Within hybrid DFT (HSE06), Ra2La2NiW2O12 (space group R-3m) is found to have a calculated band gap of 4.10 eV.

Within r2SCAN+rVV10, Ba8Rh3S (space group R-3m) is found to have an elastic tensor component C11 of 34.3 GPa, an elastic tensor component C12 of 12.7 GPa, an elastic tensor component C13 of 7.2 GPa, an elastic tensor component C33 of 13.3 GPa, an elastic tensor component C44 of 4.1 GPa and an elastic tensor component C14 of 1.4 GPa.

VFe6Al5 (space group P2/m) was studied in DFT (r2SCAN), where its modulus of rigidity equals 102 GPa, its Young modulus equals 237 GPa, its Poisson coefficient equals 0.16, its crystal density equals 5.93 g/cm³, its K equals 114 GPa and its universal anisotropy index (5G_V/GR + KV/KR − 6) equals 0.41.

Within DFT (r2SCAN), Hf2IrGa2 (space group P4/mnc) is found to have an interband part of Im ε(ω) at a photon energy of 3 eV of 17 and an interband part of Im ε(ω) at a photon energy of 5 eV of 9.4.

Within DFT (r2SCAN), La3FeSiS7 (space group P6_3) is found to have a compression modulus of 66 GPa.

SrLaRh4 (space group F-43m) was studied in DFT (r2SCAN), where its NN Rh–Rh separation equals 2.71 Å, its first-neighbor distance r(La–Rh) equals 3.18 Å and its first-neighbor distance r(Sr–Rh) equals 3.18 Å.

Cs2CoNbS4 (space group P-1) was studied in r2SCAN+rVV10, where its convex hull distance ΔE_hull equals 0.0 meV per atom, its E_coh equals 4.48 eV/atom and its crystal density equals 3.77 g/cm³.

K2MoO2(PO4) (space group Fmm2) was studied in r2SCAN+U, where its electric field gradient Vzz at K equals -3.48 ×10²¹ V/m², its ηQ(K) equals 0.56, its absolute value of the nuclear quadrupole coupling constant of potassium equals 5.08 MHz, its highest NQR transition frequency for K equals 2.67 MHz, its electric field gradient Vzz at Mo equals -10.5 ×10²¹ V/m² and its ηQ(Mo) equals 0.31.

Within r2SCAN+rVV10, C11H11ClO3 (space group P2_1) is found to have a band gap pressure coefficient of -61.2 meV/GPa, a calculated V(dE_g/dV) of 0.64 eV, a calculated slope of the minimum direct gap vs. ln(V/V0) of 0.45 eV and a K of 10.5 GPa.

Ta4NbS8 (space group P6_3/mmc) was studied in DFT (r2SCAN), where its average Bader volume per Ta atom equals 13.2 Å^3, its average Bader volume per Nb atom equals 14.2 Å^3 and its average Bader volume per S atom equals 22.0 Å^3.

Within r2SCAN+rVV10, Pb6LaO7Br (space group Cmcm) is found to have a Pb 6s orbital occupancy per atom of 1.7, a VBM-referenced center of mass of the occupied Pb 6s partial DOS of -6.00 eV, a Pb 6p orbital occupancy per atom of 1.2, a VBM-referenced center of mass of the occupied Pb 6p partial DOS of -2.69 eV, a La 5d orbital occupancy per atom of 1.0 and a VBM-referenced center of mass of the occupied La 5d partial DOS of -2.92 eV.

V3OF11 (space group P2_1) was studied in r2SCAN+U+rVV10 shifted to the HSE06 gap, where its refractive index at 589 nm for light polarized along b equals 1.75, its refractive index at 589 nm for light polarized along a equals 1.76 and its refractive index at 589 nm normal to the ab plane equals 1.89.

Within r2SCAN with spin–orbit coupling, cerussite (PbCO3) (space group Pnma) is found to have a valence-band spin-splitting energy of 0.00 meV, a valence-band spin-splitting coefficient α of 0.00 eV Å, an energy separation of the spin-split conduction bands of 0.00 meV and a spin-splitting coefficient α for conduction electrons of 0.00 eV Å.

Within DFT (r2SCAN), Sc2IrPd3Si4 (space group P-4m2) is found to have a Sc 3d orbital occupancy per atom of 1.8, a normalized first moment of the occupied Sc 3d projected density of states about EF of -2.12 eV, a Pd 4d orbital occupancy per atom of 9.2, a normalized first moment of the occupied Pd 4d projected density of states about EF of -4.67 eV, an Ir 5d orbital occupancy per atom of 8.1 and a normalized first moment of the occupied Ir 5d projected density of states about EF of -3.68 eV.

C10H21Br2N3 (space group P2_1) was studied in r2SCAN+rVV10, where its density-of-states mass of conduction electrons equals 4.9 m_0, its effective conduction band density of states (300 K) equals 2.7e+20 cm⁻³, its splitting between the lowest and second-lowest conduction bands equals 0.00 eV, its effective mass (holes) equals 36 m_0, its valence band DOS mass equals 19 m_0 and its effective DOS Nv (T = 300 K) equals 2e+21 cm⁻³.

ZrTiCSe (space group P6_3mc) was studied in DFT (r2SCAN), where its average Bader volume per Zr atom equals 12.8 Å^3, its average Bader volume per Ti atom equals 9.3 Å^3, its average Bader volume per C atom equals 14.8 Å^3 and its average Bader volume per Se atom equals 22.9 Å^3.